TaVFe4 (F-43m), j: 0.95, double counting: fixed, bands: r2scan, kelvin: 600 by r2SCAN+DMFT at 600 K with J = 0.95 eV and a fixed double counting → proportion of states on the magnetic ions at the poorer edge of the DMFT band gap, defined as 0 if the gap is absent or set by a broad band 0.00 %
Fe3CoAl4 (P4/mmm), double counting: fixed, bands: pbesol, kelvin: 600 by PBEsol+DMFT at 600 K with a fixed double counting → proportion of states on the magnetic ions at the poorer edge of the DMFT band gap, defined as 0 if the gap is absent or set by a broad band 0.00 %
CoPdGe (Pnma), double counting: fixed, bands: pbesol, kelvin: 600 by PBEsol+DMFT at 600 K with a fixed double counting → proportion of states on the magnetic ions at the poorer edge of the DMFT band gap, defined as 0 if the gap is absent or set by a broad band 0.00 %
orthorhombic RuB₂ by r2SCAN+DMFT at 600 K with a fixed double counting → proportion of states on the magnetic ions at the poorer edge of the DMFT band gap, defined as 0 if the gap is absent or set by a broad band 0.00 %